Calculated properties

magnesium aluminium oxide spinel in Fd-3m, no. 227, Mg-site Ba by HSE (remark: the carriers may be the host's own; a charge may not be stable) => most positive thermodynamically stable charge state 2 e
HfO2 in Pca21, interstitial Ar by DD-RSH-CAM (remark: the carriers may be the host's own; a lower state may be missing; a charge may not be stable; a further charge may be stable; this method missed its lab check) => most positive thermodynamically stable charge state 4 e